First-principles data

Formula & Symmetry & System & Functional & Remark & Result \\
\hline
LaRhAl$_{5}$ & No. 123 & - & DFT-HSE06 & - & electronic density of states near the Fermi level (within about 0.2 eV) 0.215 states/eV per atom \\
CaAlLaAg & No. 99 & - & DFT-HSE06 & doubtful & electronic density of states near the Fermi level (within about 0.2 eV) 0.453 states/eV per atom; average Fermi velocity 3.381 10⁵ m/s \\
Ta2Zr2Ru & I4/mmm & on the lattice of Ta2Nb2Ru & r2SCAN-L & - & electronic density of states near the Fermi level (within about 0.2 eV) 0.935 states/eV per atom \\
MoGeP & No. 129 & - & revTPSS & - & electronic density of states near the Fermi level (within about 0.2 eV) 0.761 states/eV per atom \\
Ni$_{4}$Cu$_{3}$ & No. 146 & - & vdW-DF-cx & - & electronic density of states near the Fermi level (within about 0.2 eV) 1.122 states/eV per atom; electron spin polarization in an energy window around E$_{F}$ -50.45 %; max. atomic spin moment m$_{s}$ 0.352 Bohr magnetons \\
Sn$_{5}$GeSi$_{3}$C & No. 8 & -1.5% biaxial strain in the (001) plane & DFT-r2SCAN & - & electronic density of states near the Fermi level (within about 0.2 eV) 0.050 states/eV per atom; E$_{strain}$ 4.473 meV per atom; average of the two in-plane principal stresses (tension taken as positive) -1.950 GPa \\
WPd$_{3}$ & No. 194 & - & r2SCAN+rVV10 & - & electronic density of states near the Fermi level (within about 0.2 eV) 0.714 states/eV per atom \\
CaYGe2 & Amm2 & - & HSEsol & - & electronic density of states near the Fermi level (within about 0.2 eV) 0.444 states/eV per atom; average Fermi velocity 4.528 10⁵ m/s \\